Al2O3, recoiling Al atom, corundum structure, bonded to 6 O, 190-atom cell at 0 K, kicked about 3° off [0001], 46° from pointing at a bonded neighbour, on a line that passes 0.1 Å from the Al atom 2.6 Å ahead, one trajectory after a recoil of 42.8 eV by r²SCAN molecular dynamics => number of atoms left out of place (interstitial, shifted or on another element's site) 2, number of atoms that took a like atom's site 0.00, final distance of the struck atom from its site 0.2 Å